DFT results

Crystal, Symmetry, Functional, Remark, Formation energy from the elements [eV per atom]
Sc4NbV3Si4, I-42m, BEEF-vdW, doubtful: the cell isn't fully relaxed, -0.62
HfCu2Zn, "P4/mmm, tetragonal", HSE06, -, 0.05
Zr4Ta4Se3S, "I4mm, tetragonal", rVV10, -, -0.83
bismuth selenide chloride (BiSeCl), "R3m, rhombohedral", r²SCAN+D3(BJ), -, -0.78
HfZr2PtS8, "C2/m, monoclinic", HSE06, -, -1.35
BeZnSn2As4, "I-4, tetragonal", rSCAN, doubtful: it includes the strain energy of another functional's geometry, -0.26
K5CuO4, "C2/m, monoclinic", r²SCAN-L, -, -1.08
YGaAl2N4, "Cm, monoclinic", PET-OMAD-S (machine-learned potential), -, -1.13
ZrNi4Cu, "F-43m, cubic", PBEsol, -, -0.38
Ag2CuSn, "Imm2, orthorhombic", LDA, doubtful: it includes the strain energy of another functional's geometry, 0.06
KSr2O6I, "R-3, rhombohedral", SevenNet-l3i5+D3(BJ) (machine-learned potential), -, -1.91
BaNiSnSb, "Cmcm, orthorhombic", HSE06, -, -0.64
ZrTiMn4, "F-43m, cubic", PBEsol, -, -0.26
Sc3Ru2Al, "P4/mmm, tetragonal", PET-OMat-S (machine-learned potential), -, -0.57
hexagonal Y2O2S, P-3m1, vdW-DF-cx, -, -3.51
Sn2GeSi, "C2/m, monoclinic", HSE06, -, 0.10
MgCdPbSiPAs3, P1, PBEsol, -, -0.11
ZnCdHgAsI3, "Pm, monoclinic", r²SCAN, -, -0.56
SrMgAu2In2, P-3m1, OFR2, -, -0.55
ZrSnS3Te, "P3m1, trigonal", vdW-DF2, -, -0.87
MgCdZn3Se5, "R3m, rhombohedral", BLYP, -, -0.90
Ti2CoIn, "F-43m, cubic", PBEsol, -, -0.10
Sc2AgP2O, "C2/m, monoclinic", r²SCAN, -, -1.67
MgCd3S4, P-4m2, r²SCAN, -, -1.03